Calculated properties

1. CaY2Zn9 [No. 166]: r2SCAN distance between nearest zinc atoms 2.60 Å, closest Y–Zn contact distance 3.11 Å, closest Ca–Zn contact distance 3.13 Å
2. Li2YbNb2O7 [No. 44]: r2SCAN absolute local spin moment on Yb including SOC 0.19 Bohr magnetons, net spin moment with SOC 0.17 μB per formula unit